H2 on Ru(0001) with one hcp-hollow O per four surface Ru atoms in a (2×2) arrangement, molecular adsorption, coverage 0.99 nm⁻² by r²SCAN+rVV10 (remark: partly dissociated, with a bond stretched by over 18%) => shortest bond from adsorbate H to surface Ru 1.75 Å, largest change in H-H bond length on adsorption 0.136 Å